{"compound": "Ti2SnN", "space_group": "No. 160", "method": "r2SCAN", "V/N [Å³/atom]": 14.3}